Calculated properties

diamond cubic Si in Fd-3m, Au on Si's site next to interstitial Cr, net spin 2 μB at charge +1 and 3 μB at charge 0 by DD-r2SCAN (remark: may be a broken-symmetry spin state) => mass-weighted displacement ΔQ between the charge states (+1/0) 0.89 amu^½ Å, largest displacement of an atom between the charge states (+1/0) 0.04 Å
rutile germanium dioxide in P4₂/mnm, N_O center, net magnetization 1 μB (q = +4), 0 μB (q = +3), metastable geometry for q = +3 by r²SCAN (remark: it has rearranged away from the named sites; the same atoms are lower as another defect; one charge is never the lowest (negative U); one charge would lose its carrier to a band) => mass-weighted displacement ΔQ between the charge states (+4/+3) 2.41 amu^½ Å, largest displacement of an atom between the charge states (+4/+3) 0.22 Å
wurtzite aluminum nitride, Hf_Al center, spin magnetic moments of 1 and 2 μB in charge states 0 and -1, respectively by HSE06 (remark: the spin is unsure) => mass-weighted displacement ΔQ between the charge states (0/-1) 2.23 amu^½ Å, largest displacement of an atom between the charge states (0/-1) 0.13 Å
β-gallium oxide, Se_O center, 3-fold Ga-coordinated O site, mean distance 1.91 Å, total magnetic moment 0 μB for q = +4 and 1 μB for q = +3, metastable configuration for q = +4 by HISS (remark: it has rearranged away from the named sites; one charge is never the lowest (negative U)) => mass-weighted displacement ΔQ between the charge states (+4/+3) 5.71 amu^½ Å, largest displacement of an atom between the charge states (+4/+3) 0.49 Å
α-Al2O3 in R-3c, vanadium (V, which isn't a vacancy) on Al's site, net spin 0 μB at charge +2 and 1 μB at charge +1 by DD-r2SCAN => mass-weighted displacement ΔQ between the charge states (+2/+1) 1.31 amu^½ Å, largest displacement of an atom between the charge states (+2/+1) 0.13 Å
beta-Si3N4 in P63/m, C on Si's site next to C on Si's site, net spin 1 μB at charge -1 and 0 μB at charge -2, in a metastable form at charge -1 by HISS (remark: one charge is never the lowest (negative U)) => mass-weighted displacement ΔQ between the charge states (-1/-2) 1.00 amu^½ Å, largest displacement of an atom between the charge states (-1/-2) 0.10 Å
monoclinic zirconia, Pd_Zr center, spin magnetic moments of 1 and 0 μB in charge states +1 and 0, respectively by HISS (remark: the same atoms are lower as another defect) => mass-weighted displacement ΔQ between the charge states (+1/0) 2.76 amu^½ Å, largest displacement of an atom between the charge states (+1/0) 0.18 Å
wurtzite ZnO in P63mc, In on Zn's site next to interstitial H, net spin 1 μB at charge +1 and 0 μB at charge 0, in a metastable form at charge 0 by HSE06 (remark: one charge is never the lowest (negative U); the pair isn't bound at some charges) => mass-weighted displacement ΔQ between the charge states (+1/0) 2.56 amu^½ Å, largest displacement of an atom between the charge states (+1/0) 0.30 Å
4H-silicon carbide, nearest-neighbor Oᵢ–Hᵢ pair, net magnetization 1 μB (q = 0), 0 μB (q = -1), metastable geometry for q = -1 by r²SCAN (remark: one charge is never the lowest (negative U); one charge would lose its carrier to a band) => mass-weighted displacement ΔQ between the charge states (0/-1) 2.12 amu^½ Å, largest displacement of an atom between the charge states (0/-1) 0.31 Å
sphalerite zinc telluride, Sb_Zn center, spin magnetic moments of 0 and 1 μB in charge states +1 and 0, respectively by r²SCAN => mass-weighted displacement ΔQ between the charge states (+1/0) 11.12 amu^½ Å, largest displacement of an atom between the charge states (+1/0) 0.84 Å
zinc-blende AlAs in F-43m, O on As's site, net spin 1 μB at charge 0 and 0 μB at charge -1 by r²SCAN => mass-weighted displacement ΔQ between the charge states (0/-1) 6.83 amu^½ Å, largest displacement of an atom between the charge states (0/-1) 0.72 Å
ferroelectric orthorhombic hafnium oxide, Al_Hf center, spin magnetic moments of 1 and 0 μB in charge states 0 and -1, respectively by HISS (remark: the same atoms are lower as another defect) => mass-weighted displacement ΔQ between the charge states (0/-1) 3.65 amu^½ Å, largest displacement of an atom between the charge states (0/-1) 0.23 Å
interstitial O near the amorphous-SiO₂-on-amorphous-InGaZnO₄ interface (model 2), 6.3 Å into the amorphous InGaZnO4 from interface 2, bonded to 1 Ga + 1 In + 1 Zn at charge +2, bonded to 1 Ga + 1 In + 1 Zn at charge -2 by HSE06 (remark: one site in one model; the glass itself may hold the carrier; the defect moves or rebonds away from this site; not converged with the cell's size; its depth differs with its charge; this method missed its lab check; includes rebonding) => mass-weighted displacement ΔQ between the charge states (0/-2) 22.6 amu^½ Å
α-quartz silica, nearest-neighbor P_Si–P_Si pair, net magnetization 1 μB (q = -1), 0 μB (q = -2), metastable geometry for q = -2 by r²SCAN (remark: one charge is never the lowest (negative U); it has rearranged away from the named sites) => mass-weighted displacement ΔQ between the charge states (-1/-2) 8.72 amu^½ Å, largest displacement of an atom between the charge states (-1/-2) 0.93 Å
HfZrO4 in Pc, Mg on Hf's site next to a vacancy of O, on the O site with 2 Hf + 1 Zr neighbours at a mean 2.11 Å, net spin 0 μB at charge 0 and 1 μB at charge -1 by r²SCAN => mass-weighted displacement ΔQ between the charge states (0/-1) 2.85 amu^½ Å, largest displacement of an atom between the charge states (0/-1) 0.23 Å
nitrogen vacancy (V_N) in the vicinity of the Si₃N₄/Si(111) interface, a-Si₃N₄ side, 5.4 Å from interface 1, site with 3 Si nearest neighbors by HSE06 (remark: one site in one model; one charge is only metastable; the defect moves or rebonds away from this site; this method missed its lab check; includes rebonding) => mass-weighted displacement ΔQ between the charge states (0/-1) 11.3 amu^½ Å